formula, space group, case, theory, remark, result
Mn2ZrGe2, -, "(100) film, ~8 Å thick, indexed on the ordered crystal's axes, outermost Mn replaced by Fe", r²SCAN, -, average DOS within approximately ±0.2 eV of the Fermi level 0.640 states/eV per atom; spin polarisation of the electronic states near the Fermi level -4.08 %; largest on-site spin moment 3.003 Bohr magnetons
trigonal Ta2Sn3S2Se8, No. 156, -, LDA, -, average DOS within approximately ±0.4 eV of the Fermi level 0.317 states/eV per atom
orthorhombic GaNbO4, No. 30, "(110) face, film thickness 8.5 Å", LDA, -, IP 8.44 eV
rhombohedral Mg2Cd2Se3Te, No. 160, "(11-20) face, film thickness 6.5 Å", r²SCAN, -, IP 5.82 eV
trigonal Pb3Mn3P2TeO14, No. 150, "neutral O-site vacancy (site 1 of 3), 46-atom simulation cell, with respect to the elemental phases", GGA-PBEsol, not the ground state, energy of formation 4.18 eV
hexagonal YH3O3, -, "(0001) face, film thickness 3.5 Å", vdW-DF-cx, -, computed minimum direct band gap 4.699 eV
cubic Ta3Ga2N, No. 213, "(001) face, film thickness 7.0 Å", r²SCAN, -, workfunction 3.96 eV
CuCoSnSe4, Imma, -, PET-OMat-S (machine-learned potential), -, formation energy from the elements -0.29 eV atom⁻¹
orthorhombic Ti2TaNbC4, No. 47, "neutral C-site vacancy (next to 2 Nb, 2 Ta and 2 Ti), 32-atom simulation cell, with respect to the elemental phases", HSE06, doubtful: it includes the strain energy of another functional's geometry, energy of formation 0.73 eV
NbS2H, R3m, "sheet, 3 layers", HSE06+D3, -, computed minimum direct band gap 2.886 eV
delta-AuSn, P63/mmc, "W substituting for Au, 1 in 16", LDA, doubtful: it includes the strain energy of another functional's geometry, substitutional energy 2.48 eV
monoclinic Ca2RuRhO6, No. 12, "(110) face, film thickness 5.9 Å", WC, -, average DOS within approximately ±0.2 eV of the Fermi level 0.494 states/eV per atom; spin polarisation of the electronic states near the Fermi level 23.35 %; largest on-site spin moment 0.766 Bohr magnetons